DFT results

Task: estimate the RPBE + transition-state theory with r²SCAN vibrations result for Al<sub>8</sub>Mo<sub>3</sub> intermetallic [C2/m] (0.2 at.% excess Mo, cell with β = 101°) (remark: the same calculation in r2SCAN missed its lab check on diffusion in compounds; a lower path may exist).
Answer: Arrhenius activation energy of the a-axis net-transport diffusion coefficient (not the tracer one) of Mo at 300 °C 2.63 eV, log10 of the mass-transport (non-tracer) diffusion coefficient of Mo along the a axis in cm²/s at 100 °C -38.7, log10 of the mass-transport (non-tracer) diffusion coefficient of Mo along the a axis in cm²/s at 300 °C -26.3 and log10 of the mass-transport (non-tracer) diffusion coefficient of Mo along the a axis in cm²/s at 400 °C -22.9

Task: estimate the PBEsol + transition-state theory with r²SCAN vibrations result for pentamolybdenum trisilicide (Mo<sub>5</sub>Si<sub>3</sub>) [I4/mcm] (0.2 at.% excess Si) (remark: the same calculation in r2SCAN missed its lab check on diffusion in compounds; a lower path may exist).
Answer: E<sub>a</sub>(Mo, ∥ c, 300 °C) for net transport, non-tracer 2.69 eV, base-10 logarithm of the net-transport diffusion coefficient of molybdenum along [001], as distinct from its tracer value, in cm²/s at 100 °C -39.3, base-10 logarithm of the net-transport diffusion coefficient of molybdenum along [001], as distinct from its tracer value, in cm²/s at 300 °C -26.7 and base-10 logarithm of the net-transport diffusion coefficient of molybdenum along [001], as distinct from its tracer value, in cm²/s at 400 °C -23.2